Q: What does rev-vdW-DF2//r2SCAN+rVV10 give for the reaction O-H* + O-Mg(C5H5)* → (O)2Mg* + CpH (later ligand exchange; following O-H* + MgCp2 → O-Mg(C5H5)* + CpH; the grafted Mg is bonded to one O and one OH of the surface) on α-cristobalite SiO2(101) with a single-silanol surface concentration of 4.9 × 10¹⁴ cm⁻² (1.63 nm² cell) (remark: r2SCAN+rVV10 missed its lab check on barriers; a lower path may exist; may be largely strain)?
A: The activation barrier is 0.23 eV, the reverse barrier (from the adsorbed products) is 0.41 eV and the overall barrier (largest rise from any state to a later one, desorption included) is 0.85 eV.

Task: estimate the HSE06-D3(BJ)//r2SCAN+rVV10 with a ωB97M-V cluster correction result for the etch step (*Ge)2(*GeH)GeF + HF(g) + H2O(g) → (*Ge)2GeF2 + *GeH2 + H2O(g) (HF breaking the Ge-Ge dimer bond, with H2O as the proton's relay) on Ge(100)-(2×1), with one H on each dimer atom (1.28 nm² cell) (remark: r2SCAN+rVV10 missed its lab check on barriers).
Answer: activation barrier (from the adsorbed state) 1.46 eV

Q: What does rev-vdW-DF2//r2SCAN+rVV10 give for the etch step (*N)2SiF2 + HF(g) + H2O(g) → (*N)SiF3 + *NH + H2O(g) (HF breaking the Si-N back bond, with H2O as the proton's relay; once the site has reacted with 1 HF) on a-Si3N4 (NH2 areal density = 4.3 nm⁻², NH areal density = 4.3 nm⁻²) (at the Si that starts bonded to F at 1.59, F at 1.61, N at 1.73 and N at 1.75 Å, whose 1.73 Å bond breaks, 1.16 nm² cell) (remark: r2SCAN+rVV10 missed its lab check on barriers; a proton is already shared or passed in the adsorbed state; its edge-sharing tetrahedra may be unusually reactive; one patch of a glass that a learned potential made; one site of one small amorphous model; the surface is metastable, as it has a lower form)?
A: The activation barrier (from the adsorbed state) is 1.40 eV.

Q: What does HSE06-D3(BJ)//r2SCAN+rVV10 with a CCSD(T) cluster correction give for the etch step (*Si)(*SiH)Si(OH)2 + HF(g) → (*Si)SiF(OH)2 + *SiH2 (HF breaking the Si-Si chain bond; once the site has reacted with 1 H2O) on Si(110) with a monolayer of H (one on each outermost Si atom) (1.25 nm² cell) (remark: r2SCAN+rVV10 missed its lab check on barriers)?
A: The activation barrier (from the adsorbed state) is 1.93 eV, the transition-state energy (relative to the separated reactants) is 1.47 eV and the reverse barrier is 2.04 eV.

Q: What does ωB97M-V//r2SCAN+rVV10 give for the ligand transfer F* + SnCl2 → Cl* + SnFCl, which hands Cl to a top Hf atom (originally bonded to 5 F and 3 O) on fluorinated m-HfO2(-111) with 18.3 F/nm² (1.31 nm² cell) (remark: r2SCAN+rVV10 missed its lab check on barriers; a lower path may exist; the barrier may be largely the molecule's release from another site; the products lie above the transition state; the saddle covers only part of the step; the starting site has a lower form; the surface is metastable, as it has a lower form)?
A: The activation barrier (from the adsorbed state) is 0.87 eV and the transition-state energy (relative to the separated reactants) is -0.34 eV.

Q: What does r2SCAN+rVV10 give for the etch step (*GeH)(*Si)2Si(OH) + H2O(g) + H2O(g) → (*Si)2Si(OH)2 + *GeH2 + H2O(g) (H2O breaking the Si-Ge dimer bond, with a second H2O as the proton's relay) on Si0.5Ge0.5(100)-(2×1), with one H on each dimer atom (at the Si that starts bonded to O at 1.66, Si at 2.35, Si at 2.36 and Ge at 2.47 Å, whose 2.47 Å bond breaks, 1.22 nm² cell) (remark: this method missed its lab check on barriers; one random arrangement of the alloy; the saddle may be that of another motion)?
A: The activation barrier (from the adsorbed state) is 0.95 eV, the transition-state energy (relative to the separated reactants) is 0.03 eV and the reverse barrier (from the adsorbed products) is 1.38 eV.

Q: What does HSE06-D3(BJ)//r2SCAN+rVV10 with a ωB97M-V cluster correction give for the reaction GeCl4(g) → GeCl3* + Cl* (dissociative adsorption; GeCl3 goes to the Ge atom and Cl to the Sn atom) at the two atoms of one dimer (bare Ge and bare Sn) on otherwise H-covered Ge(001)-2×1 (2.56 nm² cell) (remark: r2SCAN+rVV10 missed its lab check on barriers; the saddle covers only part of the step)?
A: The activation barrier (from the adsorbed state) is 1.05 eV and the transition-state energy (relative to the separated reactants) is 0.43 eV.

Q: What does r2SCAN+rVV10 give for the reaction O-H* + Ga(NMe2)3 → O-Ga(NMe2)2* + HNMe2 (first ligand exchange) on hydroxylated rutile SnO2(110), with 4.7 terminal OH and 4.7 bridging OH per nm² (1.29 nm² cell) (remark: this method missed its lab check on barriers; no saddle was found; sensitive to the slab's thickness; the barrier from the intact adsorbed state is unknown)?
A: The activation barrier (from the start of the path) is 0.00 eV.

Q: What does RPBE//r2SCAN+rVV10 give for the ligand transfer F* + Al(C2H5)3 → C2H5* + AlF(C2H5)2, which hands C2H5 to a top Al atom (originally bonded to 2 O and 2 F) on fluorinated α-Al2O3 (0001) surface with an F coverage of 10.2 nm⁻² (1.37 nm² cell) (remark: r2SCAN+rVV10 missed its lab check on barriers; a higher saddle may lie on the way; the starting site has a lower form)?
A: The activation barrier (from the adsorbed state) is -0.13 eV, the transition-state energy (relative to the separated reactants) is 0.17 eV and the reverse barrier (from the adsorbed products) is 0.25 eV.

Q: What does RPBE//r2SCAN+rVV10 give for the etch step (*C)3SiH + H2O2(g) → (*C)2SiH(OH) + *C(OH) (H2O2 breaking the Si-C back bond) on 4H-SiC(0001), with one H on each top Si atom (0.98 nm² cell) (remark: r2SCAN+rVV10 missed its lab check on barriers; a higher saddle may lie on the way; a lower path may exist; a structure isn't fully relaxed; on the hexagonally stacked one of this polytype's two terraces; other bonds change too; the saddle covers only part of the step; the saddle may be that of another motion)?
A: The activation barrier (from an intermediate) is 5.70 eV, the transition-state energy (relative to the separated reactants) is 1.55 eV and the reverse barrier (from an intermediate) is 5.31 eV.

Q: What does RPBE//r2SCAN+rVV10 give for the reaction SiH3(NiPr2) → SiH3* + NiPr2* (dissociative adsorption) on TiN(100) surface without adsorbates (1.16 nm² cell) (remark: r2SCAN+rVV10 missed its lab check on barriers; its electronic state is in doubt)?
A: The activation barrier (from the adsorbed state) is 1.38 eV, the transition-state energy (relative to the separated reactants) is 1.73 eV, the reverse barrier is 0.06 eV and the overall barrier (largest rise from any state to a later one) is 1.73 eV.